Compound; Symmetry; Case; Theory; Remark; Result
4H-SiC; P63mc; complex formed by H at an interstitial site and Ge at the Si position, 4H structure, charge state +1, at the silicon site coordinated by 4 carbon atoms at 1.89 to 1.90 Å; r2SCAN; such values missed their lab check; "C 1s binding energy shift relative to defect-free bulk in the initial-state approximation (single atom 0.5 Å from the defect centre) 1.52 eV; ΔEB(C 1s) relative to the perfect crystal (initial state, mean of 2 atoms 2.8 Å from the defect centre) 0.66 eV; C 1s binding energy shift relative to defect-free bulk in the initial-state approximation (single atom 2.9 Å from the defect centre) 0.71 eV; C 1s binding energy shift relative to defect-free bulk in the initial-state approximation (single atom 3.3 Å from the defect centre) 0.58 eV; ΔEB(C 1s) relative to the perfect crystal (initial state, mean of 2 atoms 3.4 Å from the defect centre) 0.44 eV"
cubic diamond (C); -; B at an interstitial site, net charge +1 e; r2SCAN; such values missed their lab check; "C 1s binding energy shift relative to defect-free bulk in the initial-state approximation (single atom 1.3 Å from the defect centre) 0.68 eV; ΔEB(C 1s) relative to the perfect crystal (initial state, mean of 2 atoms 1.5 Å from the defect centre) 0.29 eV; mean C 1s BE shift vs. defect-free bulk in the initial-state approximation (4 atoms 2.2 Å from the defect centre, lower-valued of 2 groups at this distance) 0.96 eV; average initial-state C 1s core-level shift (CLS, binding-energy scale) from pristine bulk for 2 atoms in the shell 2.2 Å from the defect center, higher in value of the shell's 2 environments 1.33 eV; ΔEB(C 1s) relative to the perfect crystal (initial state, mean of 2 atoms 2.4 Å from the defect centre) 0.81 eV; mean C 1s BE shift vs. defect-free bulk in the initial-state approximation (2 atoms 2.6 Å from the defect centre, lower-valued of 2 groups at this distance) 0.94 eV"